Q: What does PET-OMAD-S (machine-learned potential) give for Si₆C₅Ge [Cm] (+0.5% isotropic strain within the (001) plane)?
A: The energy relative to the unstrained cell is 0.829 meV/atom and the mean in-plane stress, positive in tension is 2.206 GPa.